Task: estimate the B2GP-PLYP-D3(BJ)//ωB97X-D3(BJ) result for the gas-phase dissociative electron attachment e⁻ + GeCl(OMe) → GeCl⁻ + OCH3 (remark: not checked against measurements).
Answer: thermodynamic energy threshold E_thr at 0 K 2.74 eV

Task: estimate the CCSD(T)//ωB97X-D3(BJ) result for the gas-phase ion-pair formation e⁻ + SiH3(CH2Ph) → SiH2(CH2Ph)⁺ (rearranged) + H⁻ + e⁻ (remark: not checked against measurements).
Answer: thermodynamic energy threshold E_thr at 0 K 9.62 eV

Task: estimate the CCSD(T)//ωB97X-D3(BJ) result for the gas-phase dissociative electron attachment e⁻ + NEtMe2 → NMe2 + C2H5⁻ (parent molecule: ethyldimethylamine) (remark: not checked against measurements).
Answer: thermodynamic energy threshold E_thr at 0 K 3.53 eV

Task: estimate the ωB97M-V//ωB97X-D3(BJ) result for the gas-phase dissociative electron attachment e⁻ + Ir(PF3)3 → Ir(PF3)2 + PF3⁻ (remark: not checked against measurements).
Answer: thermodynamic energy threshold E_thr at 0 K 2.24 eV

Task: estimate the r2SCAN-D4//ωB97X-D3(BJ) result for the gas-phase dissociative ionization e⁻ + NH2I → NH2 + I⁺ + 2 e⁻ (remark: not checked against measurements).
Answer: thermodynamic energy threshold E_thr at 0 K 12.09 eV

Task: estimate the ωB97M-V//ωB97X-D3(BJ) result for the gas-phase dissociative ionization e⁻ + Ge(O)Me → GeMe⁺ + O + 2 e⁻ (remark: not checked against measurements).
Answer: thermodynamic energy threshold E_thr at 0 K 11.43 eV

Q: What does ωB97M-V//ωB97X-D3(BJ) give for the gas-phase dissociative electron attachment e⁻ + SiH2(py) → SiH(py)⁻ + H (py: pyridine) (remark: not checked against measurements; spin-contaminated)?
A: The thermodynamic energy threshold E_thr at 0 K is 2.32 eV.

Q: What does PBE0-D3(BJ)//ωB97X-D3(BJ) give for the gas-phase dissociative electron attachment e⁻ + MoEtCl → MoEt + Cl⁻ (remark: not checked against measurements)?
A: The thermodynamic energy threshold E_thr at 0 K is 0.86 eV.